When SrH2PbO2Br2 (Cm) is calculated with TM, the CBM effective mass is 0.59 m₀.

We ran r2SCAN+SOC on a neutral Sn-on-Pt antisite defect (Sn(Pt)) in cubic Hf6PtSn (Pm-3, cubic) (32-atom cell, from the pure elements) (remark: doubtful: it includes the strain energy of another functional's geometry) and found that its energy of formation is 0.7 eV.

When a Mn dopant on a Ti site (Mn(Ti)) in tetragonal Ba2Ti2O5 (P4/mmm, tetragonal) (1 in 8) is calculated with HSE, the N(E) within ~0.4 eV of EF is 0.078 states/eV per atom, the spin polarization near EF is -3.62 %, the total spin magnetic moment of the cell is 1.001 μB and the largest local magnetic moment (spin contribution) is 4.285 μB.

When orthorhombic PtAg4Cu3 (Pmmm, orthorhombic) is calculated with r2SCAN-L, the N(E) within ~0.4 eV of EF is 0.271 states/eV per atom.

We ran r²SCAN on the (010) surface of SmSeO3Cl (Pnma) (3.6 Å film) (remark: doubtful: it includes the strain energy of another functional's geometry) and found that its surface formation energy is 0.4 J m⁻².

We ran HSE on a neutral Sn-on-Cu antisite defect (Sn(Cu)) (next to 1 Au, 2 Cu and 5 Sn) in monoclinic AuCu6Sn5 (Pm, monoclinic) (24-atom cell, from the pure elements) (remark: doubtful: it includes the strain energy of another functional's geometry) and found that its energy of formation is 0.6 eV.

We ran r2SCAN+rVV10 on a Tl dopant on a Cd site (Tl(Cd)) in a sheet of CdBr2 (1 in 12) and found that its electron affinity (EA) is 5.9 eV.

We ran PBEsol+DMFT on LaPdGa2Ge (C2) and found that its largest paramagnetic-state d-shell local moment at long times is 0.012 μB, its max. instantaneous d moment is 0.736 μB and its m*/m_band is 1.006.

We ran r²SCAN on orthorhombic In8P6AsSb (Amm2, orthorhombic) and found that its length of lattice vector a is 8.507 Å, its cell parameter along the b axis is 8.508 Å and its cell parameter along the c axis is 12.01 Å.

We ran MACE-MPA-0 (machine-learned potential) on a neutral Al vacancy defect (Vac(Al)) (site 3 of 4) in monoclinic InGaAl2N4 (Pm, monoclinic) (32-atom cell, from the pure elements) (remark: doubtful: the cell, or its vacuum, may be too small for this result) and found that its energy of formation is 7.9 eV.

We ran r²SCAN on a Nb dopant on a La site (Nb(La)) in rhombohedral LaCuO3 (1 in 8) and found that its N(E) within ~0.4 eV of EF is 0.274 states/eV per atom.

When orthorhombic V2FeGa (Ama2, orthorhombic) is calculated with OFR2, the N(E) within ~0.4 eV of EF is 0.749 states/eV per atom.

When the (001) cubic CaIrP surface (P2_13, cubic) (6.1 Å film) is calculated with GGA-PBEsol, the N(E) within ~0.2 eV of EF is 0.556 states/eV per atom.

We ran GGA-PBEsol on the (010) monoclinic Pb5SSe2Te2 surface (C2/m, monoclinic) (8.8 Å film) and found that its surface formation energy is 0.3 J m⁻².

We ran MS-PBEl on a Co dopant on a Sn site (Co(Sn)) in 1T-SnSe2 (P-3m1, trigonal) (1 in 9) (remark: doubtful: the moment doesn't fit the electron count, so bands are partly filled on this k-mesh) and found that its total spin magnetic moment of the cell is 0.750 μB and its largest local magnetic moment (spin contribution) is 0.093 μB.

We ran SCAN+rVV10 on orthorhombic CoPS (Pmn2_1, orthorhombic) (remark: doubtful: it includes the strain energy of another functional's geometry) and found that its E_form is -0.7 eV/atom.